formula, case, theory, remark, isotropic ³¹P hyperfine coupling a [MHz], axial ³¹P hyperfine coupling b (A∥ = a + 2b) [MHz]
GaP, "Si–vacancy defect pair (Si_Ga–V_Ga), charge 0, spin 1, about Cs symmetry, nucleus: P with 3 Ga at 2.35 Å, with the most spin, mean of 2 alike", HSE06, the isotropic part lacks core polarization, 232, 102